Simulation summary

With BEEF-vdW, we obtain for tetragonal TiIrGa5 (P4/mmm, no. 123) a heat of formation of -0.33 eV/atom.

Calculations on monoclinic CdHg2ZnS4 (Cm, no. 8) (-1.5% uniaxial strain along [100]) with DFT-PBEsol (remark: without LO-TO splitting) yield a maximum zone-center phonon frequency (no LO-TO splitting) of 316 cm^-1.